First-principles data

Formula; Case; Method; Remark; Result
amorphous SiO2 with 4.1 OH per nm²; "reaction O-H* + O-Zr(OH)3* → (O)2Zr(OH)2* + H2O (condensation; following O-H* + ZrCl4 → O-ZrCl3* + HCl and then O-ZrCl3* + H2O → O-ZrCl2(OH)* + HCl and then O-ZrCl2(OH)* + H2O → O-ZrCl(OH)2* + HCl and then O-ZrCl(OH)2* + H2O → O-Zr(OH)3* + HCl; the grafted Zr is bonded to one O and one OH of the surface), 1.45 nm² cell"; r²SCAN+rVV10; "not checked against measurements; may be largely strain; one patch of a glass that a learned potential made"; "activation barrier 0.38 eV; reverse barrier (from the adsorbed products) 0.44 eV; overall barrier (largest rise from any state to a later one, desorption included) 0.58 eV"
adatom-reconstructed clean Si(111)-2×2; "reaction SiH2Br2(g) → SiH2Br* + Br* (dissociative adsorption; SiH2Br goes to the Si rest atom and Br to the Si adatom) at an adatom and the nearest rest atom (bare Si and bare Si), 1.54 nm² cell"; HSE06-D3(BJ)//r²SCAN+rVV10; "r2SCAN+rVV10 missed its lab check on barriers; a lower path may exist"; "activation barrier (from the adsorbed state) 0.38 eV; transition-state energy (relative to the separated reactants) -0.32 eV; reverse barrier 2.28 eV; overall barrier (largest rise from any state to a later one) 0.38 eV"
Ge(100)-(2×1), with one H on each dimer atom; "etch step (*Ge)Ge(OH)3 + H2O(g) + NH3(g) → *GeH + Ge(OH)4(g) + NH3(g) (H2O breaking the last Ge-Ge back bond, with NH3 as the proton's relay; once the site has reacted with 2 H2O), 1.28 nm² cell"; HSE06-D3(BJ)//r²SCAN+rVV10 with a ωB97M-V cluster correction; r2SCAN+rVV10 missed its lab check on barriers; "activation barrier (from the adsorbed state) 1.08 eV; transition-state energy (relative to the separated reactants) 0.13 eV; overall barrier (largest rise from any state to a later one, desorption included) 1.21 eV"
chlorinated α-Al2O3(0001), with 5.1 terminal Cl and 5.1 bridging OH per nm²; reaction O-H* + AlCl3 → O-AlCl2* + HCl (first ligand exchange), 1.37 nm² cell; r²SCAN+rVV10; "this method missed its lab check on barriers; a higher saddle may lie on the way"; "activation barrier (from the adsorbed state) 1.71 eV; transition-state energy (relative to the separated reactants) 0.97 eV; reverse barrier (from the adsorbed products) 1.29 eV; overall barrier (largest rise from any state to a later one, desorption included) 1.71 eV"
Si0.5Ge0.5(100)(2×1) with two Cl per dimer (one on each atom); "etch step (*Ge)(*Si)SiCl2 + HCl(g) → (*Ge)SiCl3 + *SiH (HCl breaking the Si-Si back bond; once the site has reacted with 1 HCl), 1.22 nm² cell"; HSE06-D3(BJ)//r²SCAN+rVV10 with a ωB97M-V cluster correction; "r2SCAN+rVV10 missed its lab check on barriers; includes the strain of a crowded layer; one random arrangement of the alloy; other bonds change too"; "activation barrier (from the adsorbed state) 2.05 eV; transition-state energy (relative to the separated reactants) 1.88 eV; reverse barrier 2.69 eV; overall barrier (largest rise from any state to a later one) 2.05 eV"